Calculated properties

| formula | space group | system | functional | remark | result |
|---|---|---|---|---|---|
| GaMo2C MAX phase | - | - | DFT (LDA) | - | atomic volume 12.8 Å³ per atom |
| RuIr3 | Cmmm | - | hybrid DFT (HSE06) | - | computed energy band gap 0.00 eV |
| CuLi3Cl4 | #121 | - | mBEEF | - | E_f -1.71 eV/atom |
| ZrTiSnS6 | P3m1 | +2% uniaxial strain along [11-20] | PET-OMAD-S+D3(BJ) (machine-learned potential) | - | strain energy per atom 3.038 meV/atom; σ (uniaxial, tension positive) 2.435 GPa |
| CuLuSi | #186 | +3% equibiaxial strain in (0001) | HSEsol | - | wavenumber of the lowest-lying optical phonon at the Brillouin zone centre (negative if imaginary) 98.38 cm⁻¹ |
| IrCo2AlGa2 | I4mm | - | HSE03 | doubtful | atomic volume 12.7 Å³ per atom |
| AlGaCu2SeS3 | #1 | - | RS-DDH | - | computed energy band gap 2.35 eV |
| CuNi4Sc | #216 | external pressure of 2 GPa | HISS | - | N(E) within ~0.2 eV of EF 0.396 states/eV per atom |
| HfLaAs | #129 | - | PET-MAD-S 1.6 (machine-learned potential) | - | compression modulus 66 GPa |
| Pb3SnIn4 | #21 | - | DFT (PBEsol) | doubtful: the k-mesh, or the interpolation on it, may be too coarse | lattice constant a 6.896 Å; b 9.235 Å; lattice parameter c 6.926 Å |
| AlGa2CdLa | #119 | - | DFT (LDA) | - | N(E) within ~0.2 eV of EF 0.414 states/eV per atom |
| Sn2Au2Ca | #139 | - | PET-OMat-S (machine-learned potential) | - | atomic volume 25.6 Å³ per atom |
| AlCuMg | #189 | - | HSEsol+SOC | - | computed energy band gap 0.00 eV |
| Al2MnCr3 | #99 | - | hybrid DFT (HSE06) | - | N(E) within ~0.2 eV of EF 0.438 states/eV per atom |
| Hg3CdTe4 | #38 | applied [001]–[100] shear of +1.8% | PET-MAD-S 1.6 (machine-learned potential) | - | wavenumber of the lowest-lying optical phonon at the Brillouin zone centre (negative if imaginary) 13.24 cm⁻¹ |
| Ga3In2As4Sb | #160 | -2% equibiaxial strain in (0001) | PET-OMAD-S (machine-learned potential) | - | atomic volume 25.3 Å³ per atom |
| Hg7S2Se2Te3 | #12 | - | r2SCAN+SOC | doubtful: it includes the strain energy of another functional's geometry | E_f -0.09 eV/atom |
| Ni2TaTi3 | #42 | - | hybrid DFT (HSE06) | - | N(E) within ~0.2 eV of EF 0.766 states/eV per atom |
| CdHf2 | #139 | at the lattice parameters of Hf2Sb | hybrid DFT (HSE06) | - | N(E) within ~0.2 eV of EF 0.683 states/eV per atom; ⟨vF⟩ 4.818 10⁵ m/s |
| Al2AuNaSe4 | #82 | - | PET-MAD-S 1.6 (machine-learned potential) | - | frequency of the highest optical mode at Γ in the computed cell 359.2 cm⁻¹ |
| HgGeCl6 | #148 | - | optB88-vdW | - | effective mass of electrons 0.33 mₑ |
| CdSr2I6 | #162 | external pressure of 1.5 GPa | HSE06+D3 | - | atomic volume 39.7 Å³ per atom |
| SnNiTe2 | #166 | - | MACE-MPA-0 (machine-learned potential) | - | atomic volume 24.3 Å³ per atom |
| Ti2NbC2 | #166 | - | HISS | - | atomic volume 12.2 Å³ per atom |
| Zn6Mo | #225 | - | HISS | - | computed energy band gap 0.00 eV |
| Mg5TaO6 | C2/m | - | DFT (PBEsol) | doubtful: a missing or small moment may come from starting with too little spin, or none | N(E) within ~0.4 eV of EF 0.536 states/eV per atom; Voigt–Reuss–Hill shear modulus 39.07 GPa; modulus of elasticity (Hill average) 107.3 GPa |
| CoRuSc2 | #123 | - | hybrid DFT (HSE06) | without LO-TO splitting | top zone-centre optical mode 338 cm⁻¹ |
| AlZr3C2N2 | #156 | at the lattice parameters of Nb3AlC2N2 | DFT (PBEsol) | - | average nearest-neighbor distance ⟨dNN⟩ 1.994 Å; average distance from the Zr site to its 4 nearest neighbors 2.076 Å |
| Sc3Pd2Mg | P4/mmm | on the lattice of Sc3Pd2Zn | r2SCAN+rVV10 | doubtful: the average over energy may be far from the value at the Fermi level itself, and can even change the other way | N(E) within ~0.2 eV of EF 0.580 states/eV per atom |
| Hf2Zr3NbN6 | P-6m2 | - | PET-OMAD-S (machine-learned potential) | - | E_f -1.82 eV/atom |
| Al5P3As2 | #5 | - | DFT (r2SCAN) | - | reciprocal of the direction-averaged inverse hole effective mass 0.329 mₑ |
| LaCuIn3 | Fmm2 | - | r2SCAN+SOC | - | N(E) within ~0.4 eV of EF 0.320 states/eV per atom |